Simulation summary

| crystal | case | theory | remark | result |
|---|---|---|---|---|
| clean AlN(10-10) surface | surface Al atom (bonded to 3 N, and to Cl of the adsorbate; 0.1 Å below the adsorbate-free surface's top heavy atom; one of 2 alike) beside intact adsorbed Si2Cl6, coverage 1.08 per nm² | r2SCAN on r2SCAN+rVV10 geometries | at best metastable, as a reacted form is lower | ground-state QTAIM charge of Al 2.37 e; q_Bader(Al) with the core hole (hole charge included) 2.58 e; range of initial-state Al 2p3/2 core-level shifts among like atoms (max − min) 0.09 eV |
| (1-102) face of alpha-phase Al2O3, hydroxylated to 4.1 terminally bound and 4.1 bridge-bonded OH per nm² | surface Al atom (bonded to 5 O, and to C of the adsorbate; 1.6 Å below the adsorbate-free surface's top heavy atom) beside reacted AlMe3 (split into C2H6Al (on Al and O) and CH3 (on Al)), coverage 0.82 per nm² | r2SCAN on r2SCAN+rVV10 geometries | other products may be lower | ground-state QTAIM charge of Al 2.49 e; q_Bader(Al) with the core hole (hole charge included) 2.83 e |